Calculated properties

compound, space group, case, theory, remark, result
monoclinic Ga2O3, -, Al–C defect pair (AlGa–CO), PBE0, -, binding energy (positive if they attract) (Al_Ga(0) + C_O(0) → Al_Ga–C_O(0)) -0.51 eV; binding energy (positive if they attract) (Al_Ga(0) + C_O(-1) → Al_Ga–C_O(-1)) -0.58 eV; binding energy (positive if they attract) (Al_Ga(0) + C_O(-2) → Al_Ga–C_O(-2)) -0.54 eV
Al3 Ir1 Y10, P63/mmc, "neutral vacant Y site (VY), Wyckoff position 2a at (0, 0, 0), Y-rich limit", r2SCAN, -, formation energy 1.2 eV
As1 Cd1 P1 Sn1, I212121, "In on the Cd site (InCd), in the growth regime where the defect forms most readily", r²SCAN+rVV10 with HSE06 band edges, -, formation energy with Fermi level at valence band top (charge +1) -0.48 eV; formation energy with Fermi level at valence band top (charge 0) 0.26 eV
Au2 In1 Pd1(111) slab, P4/mmm, "Au2 In1 Pd1-terminated, with Au2 In1 Pd1 beneath", r2SCAN, -, tensile surface stress averaged over directions 3.2 N/m
Al2 Ca2 O9 Sn2, Pbcn, Li on the Ca site (LiCa), r²SCAN with HSE06 band edges, further charges may be stable, unpaired electrons (charge 0) 1; unpaired electrons (charge -1) 0.00
Ge3 V5(101) slab, I4/mcm, "V-terminated, with Ge beneath", r2SCAN, -, tensile surface stress averaged over directions 0.8 N/m
Cs3 S3 Sb1(100) slab, P213, "S-terminated, with 2 Cs beneath", r²SCAN+rVV10, -, surface energy 0.2 J/m²
In0.964La0.036P, F-43m, random mixed crystal, r²SCAN+rVV10, -, mixing energy 14.9 meV/atom; interaction parameter 0.853 eV per shared site; density 4.71 g/cm³; volume above Vegard's law 0.1 %
As3 Mg2 P1 Sn2(110) slab, C2, "terminated by a half layer of As, with Mg beneath, from the bulk band edges", r²SCAN+rVV10, -, ionization energy 4.7 eV
Ba7 Ca1 Ir2 O12(10-11) slab, R32, "O-terminated, with 2 Ba beneath, from the bulk band edges", HSE06, "The ionisation energy lies outside the usual range, so it may be wrong", ionization energy 2.4 eV
HgZn3Se4, Pmn21, Se on Hg's site, DD-RSH-CAM, further charges may be stable, transition level above valence band (+2/+1) 0.22 eV; transition level below conduction band (+2/+1) 1.98 eV; transition level above valence band (+1/0) 0.51 eV; transition level below conduction band (+1/0) 1.68 eV; transition level above valence band (0/-2) 1.82 eV; transition level below conduction band (0/-2) 0.38 eV
Gd0.875Y0.125NbO4, C2/c, random alloy, HSE06, -, calculated band gap 5.2 eV
Li1 Mo1 O4 Rb1, Cc, "F on the O site (FO), Wyckoff site 4a, (x, y, z) = (0.24, 0.21, 0.57), atomic chemical potentials minimizing the defect formation energy", r²SCAN with HSE06 band edges, -, formation energy with Fermi level at valence band top (charge +1) -2.15 eV; formation energy with Fermi level at valence band top (charge 0) 1.77 eV; formation energy with Fermi level at valence band top (charge -1) 7.24 eV
Cu1 Ni2 Ti1(001) slab, Pmmn, "Ti-terminated, with Cu beneath", r2SCAN, -, outer atoms move out from slab middle (Ti) -0.17 Å
As2 Ca2 Mg1, Cmc21, self-trapped hole (STH), r²SCAN+rVV10, no self-trapped carrier was found, trapping energy 0.00 eV
F4 Sn1, Ccce, -, HSE06, -, calculated layer band gap 5.90 eV